Simulation summary

Rb2USi3O9 (P6_3/m) by hybrid DFT (HSE06) => calculated minimum direct energy gap 3.55 eV
Zn2RhO4 (P4_122) by hybrid DFT (HSE06) => calculated minimum direct energy gap 1.29 eV
ScInO3 (Pnma) by hybrid DFT (HSE06) => calculated minimum direct energy gap 4.45 eV, calculated Eg^SOC 4.44 eV
KPbVO4 (Pnma) by hybrid DFT (HSE06) => calculated minimum direct energy gap 4.56 eV, calculated Eg^SOC 4.32 eV, calculated minimum direct band gap with spin-orbit coupling 4.34 eV
Fr2Zn2Se3 (C2/m) by r²SCAN+rVV10 => calculated minimum direct energy gap 1.60 eV, calculated Eg^SOC 1.54 eV, calculated minimum direct band gap with spin-orbit coupling 1.54 eV
C12H16N2O (P-1) by hybrid DFT (HSE06) => calculated minimum direct energy gap 3.78 eV, calculated Eg^SOC 3.75 eV
TlAgTeO3 (Iba2) by hybrid DFT (HSE06) => calculated minimum direct energy gap 3.32 eV, calculated Eg^SOC 3.15 eV, calculated minimum direct band gap with spin-orbit coupling 3.19 eV
In2ZrI4Cl2 (C2/m) by hybrid DFT (HSE06) => calculated minimum direct energy gap 2.67 eV, calculated Eg^SOC 2.15 eV, calculated minimum direct band gap with spin-orbit coupling 2.52 eV
CuCm2O4 (I4/mmm) by hybrid DFT (HSE06) => calculated minimum direct energy gap 2.16 eV
K3Ba2NpSe6 (C2/m) by hybrid DFT (HSE06) => calculated minimum direct energy gap 1.05 eV
Li2EuGeSeS3 (Cm) by hybrid DFT (HSE06) => calculated minimum direct energy gap 2.12 eV
Ba3SrRhO6 (R-3c) by DFT (r2SCAN) => calculated minimum direct energy gap 0.09 eV
Ba3Bi2RuO9 (P-1) by hybrid DFT (HSE06) => calculated minimum direct energy gap 1.33 eV
NaAg2IrCl6 (R-3) by DFT (r2SCAN) => calculated minimum direct energy gap 2.31 eV, calculated Eg^SOC 2.25 eV
Ag3Cl4F (Cc) by r²SCAN+rVV10 => calculated minimum direct energy gap 0.11 eV
GdLuV2O8 (I-4m2) by hybrid DFT (HSE06) => calculated minimum direct energy gap 4.47 eV